First-principles data

Compound & System & Theory & Remark & QCC C_Q for Zn-67 [MHz] \\
\hline
amorphous oxide with a metal composition of In:Ga:Zn = 2:1:1 & Zn atom (bonded to 5 O; 2.85 Å from the defect) at interstitial H (charge -1; as H on metal; nearest metals In at 1.8 Å, In at 2.7 Å, Zn at 2.8 Å, Zn at 2.9 Å and Zn at 3.5 Å) & HSE06 on r2SCAN geometries & such values missed their lab check; a learned potential made the glass; usually not the lowest form at this charge & -24.1 \\